First-principles data

1. amorphous InGaZnO_x (In/Ga/Zn molar ratio 1/1/2), In atom (neighbours O at 2.08, 2.10, 2.12 and 2.12 Å; H at 1.82 Å; nearest metal In at 3.08 Å; 1.82 Å from the defect) at interstitial H (charge -1; as H on metal; nearest metals In at 1.8 Å, In at 1.9 Å, Zn at 2.2 Å, Zn at 2.9 Å and Zn at 3.2 Å): r²SCAN ΔSCF (remark: not checked against measurements; a learned potential made the glass; usually not the lowest form at this charge; includes a lasting rearrangement of the glass; without the cell's charged background, about 0.2 eV higher per unit of positive charge) In 3d core-level binding energy shift relative to the In average in the defect-free film -0.45 eV
2. amorphous In2O3 (a-In2O3), In atom (neighbours O at 2.04, 2.11, 2.11, 2.14 and 2.17 Å; nearest metal In at 3.10 Å; 2.07 Å from the defect) at an O vacancy (charge +2; the missing O was bonded to 3 In; nearest metals In at 2.1 Å, In at 2.1 Å, In at 2.3 Å, In at 3.5 Å and In at 3.6 Å): LAK ΔSCF on r²SCAN geometries (remark: not checked against measurements; a learned potential made the glass; includes a lasting rearrangement of the glass; without the cell's charged background, about 0.2 eV higher per unit of positive charge) In 3d core-level binding energy shift relative to the In average in the defect-free film -0.19 eV
3. amorphous InGaZnO4 (a-InGaZnO4), In atom (neighbours O at 2.09, 2.10, 2.11, 2.11 and 2.18 Å; nearest metal In at 3.05 Å; 2.42 Å from the defect) at an O vacancy (charge +2; the missing O was bonded to 2 In, 1 Ga and 1 Zn; nearest metals Ga at 2.2 Å, Zn at 2.4 Å, In at 2.4 Å, In at 3.0 Å and Zn at 3.4 Å): r²SCAN ΔSCF (remark: not checked against measurements; a learned potential made the glass; without the cell's charged background, about 0.2 eV higher per unit of positive charge) In 3d core-level binding energy shift relative to the In average in the defect-free film 0.11 eV
4. CuAu-type InGaAs2, Cu on the Ga site, In and Ga in alternate (001) planes (the real alloy is mostly random), charge -2, atom: In with 4 As at 2.59 to 2.65 Å, 4.1 Å from the defect: HSE06 ΔSCF on r²SCAN geometries (remark: such values missed their lab check, which had only other elements; one k-point can split like atoms by about 0.3 eV) ΔBE(In 3d) vs. defect-free bulk -0.53 eV
5. amorphous InGaZnO_x (In/Ga/Zn molar ratio 3/1/2), In atom (with a share of the trapped electrons; neighbours O at 2.10, 2.13 and 2.27 Å; nearest metal In at 2.98 Å; 2.0 Å from the defect) at an O vacancy holding one H (charge -1; as H on metal; the missing O was bonded to 4 In; nearest metals In at 1.9 Å, In at 2.0 Å, In at 2.3 Å, In at 2.3 Å and Ga at 3.5 Å): r²SCAN ΔSCF (remark: not checked against measurements; a learned potential made the glass; metals trap two of the electrons, and in HSE06 such forms are almost never as stable as charge +1; without the cell's charged background, about 0.2 eV higher per unit of positive charge) In 3d core-level binding energy shift relative to the In average in the defect-free film -0.20 eV
6. amorphous In-Ga oxide (In:Ga = 1:1), In atom (neighbours O at 2.13, 2.13, 2.24, 2.30 and 2.37 Å; H at 1.88 Å; nearest metal In at 3.15 Å; 1.88 Å from the defect) at an O vacancy holding one H (charge +1; as H on metal; the missing O was bonded to 2 In and 1 Ga; nearest metals In at 1.8 Å, In at 2.0 Å, Ga at 2.8 Å, In at 3.6 Å and Ga at 3.7 Å): LAK ΔSCF on r²SCAN geometries (remark: not checked against measurements; a learned potential made the glass; includes a lasting rearrangement of the glass; without the cell's charged background, about 0.2 eV higher per unit of positive charge) In 3d core-level binding energy shift relative to the In average in the defect-free film -0.15 eV
7. amorphous In-Zn oxide (In:Zn = 1:3), In atom (with a share of the trapped electrons; neighbours O at 2.20, 2.25, 2.26, 2.27 and 2.38 Å; nearest metal Zn at 2.72 Å; 2.13 Å from the defect) at an O vacancy holding one H (charge -1; as H on metal; the missing O was bonded to 1 In and 3 Zn; nearest metals Zn at 1.5 Å, Zn at 2.0 Å, Zn at 2.1 Å, In at 2.1 Å and In at 3.5 Å): LAK ΔSCF on r²SCAN geometries (remark: not checked against measurements; a learned potential made the glass; it may ionize in a larger cell; metals trap two of the electrons, and in HSE06 such forms are almost never as stable as charge +1; without the cell's charged background, about 0.2 eV higher per unit of positive charge) In 3d core-level binding energy shift relative to the In average in the defect-free film -0.36 eV
8. amorphous In-Ga-Zn oxide (In:Ga:Zn = 5:1:3), nearest metal to an H on metal at an O vacancy holding two H (charge 0): LAK ΔSCF on r²SCAN geometries (remark: not checked against measurements; a learned potential made the glass; some sites include a lasting rearrangement of the glass) In 3d ⟨ΔE_b⟩ over 6 In sites (zero at the mean In binding energy of the film without defects) 0.12 eV, lower end of the range of In 3d binding-energy shifts ΔE_b at 6 In sites (zero at the In mean of the film without defects) -0.61 eV, In 3d core-level binding energy shift relative to the In average in the defect-free film (maximum over 6 sites where the atom is In) 0.62 eV, 1-sigma scatter of the In 3d core-electron binding energy shift (ΔCEBE) across 6 sites where the atom concerned is indium 0.41 eV
9. amorphous In-Zn-O with In:Zn = 1:1, In atom (with a share of the trapped electrons; neighbours O at 2.16, 2.17 and 2.17 Å; nearest metal In at 2.93 Å; 3.91 Å from the defect) at interstitial H (charge -1; as a hydroxyl; nearest metals Zn at 2.5 Å, Zn at 2.5 Å, Zn at 2.6 Å, In at 2.6 Å and In at 2.6 Å): LAK ΔSCF on r²SCAN geometries (remark: not checked against measurements; a learned potential made the glass; metals trap two of the electrons, and in HSE06 such forms are almost never as stable as charge +1; without the cell's charged background, about 0.2 eV higher per unit of positive charge) In 3d core-level binding energy shift relative to the In average in the defect-free film -0.10 eV
10. amorphous InGaZnO_x (In/Ga/Zn molar ratio 3/1/1), In atom (with a share of the trapped electrons; neighbours O at 2.12, 2.17, 2.19, 2.36 and 2.41 Å; nearest metal In at 3.04 Å; 3.37 Å from the defect) at interstitial H (charge -1; as a hydroxyl; nearest metals In at 2.5 Å, In at 2.6 Å, In at 2.7 Å, Zn at 2.8 Å and In at 2.8 Å): HSE06 ΔSCF on r²SCAN geometries (remark: not checked against measurements; a learned potential made the glass; metals trap two of the electrons, and in HSE06 such forms are almost never as stable as charge +1; includes a lasting rearrangement of the glass; without the cell's charged background, about 0.2 eV higher per unit of positive charge) In 3d core-level binding energy shift relative to the In average in the defect-free film -0.05 eV
11. amorphous InGaZnO_x (In/Ga/Zn molar ratio 4/2/3), In atom (neighbours O at 2.10, 2.21, 2.25 and 2.32 Å; H at 1.75 Å; nearest metal Ga at 3.06 Å; 1.75 Å from the defect) at interstitial H (charge -1; as H on metal; nearest metals In at 1.7 Å, In at 2.1 Å, Zn at 2.9 Å, Ga at 3.0 Å and In at 3.1 Å): LAK ΔSCF on r²SCAN geometries (remark: not checked against measurements; a learned potential made the glass; usually not the lowest form at this charge; without the cell's charged background, about 0.2 eV higher per unit of positive charge) In 3d core-level binding energy shift relative to the In average in the defect-free film -0.05 eV
12. amorphous InGaZnO_x (In/Ga/Zn molar ratio 5/1/6), In atom (neighbours O at 2.11, 2.15, 2.16, 2.17, 2.25 and 2.29 Å; nearest metal Zn at 2.95 Å), defect-free, melt-quenched sample 2: HSE06 ΔSCF on r²SCAN geometries (remark: not checked against measurements; a learned potential made the glass) In 3d core-level binding energy shift relative to the In average in the defect-free film -0.08 eV